First-principles data

We ran HSE06 on Cr at an interstitial site in ordered Sc0.125Al0.875N [Cm] (ordered alloy) and found that its shortest Cr–N separation, defect charge +3 is 1.89 Å, its shortest Cr–N separation, defect charge +2 is 1.98 Å, its shortest Cr–N separation, defect charge +1 is 2.04 Å, its shortest Cr–N separation, defect charge 0 is 2.13 Å and its shortest Cr–N separation, defect charge -1 is 1.96 Å.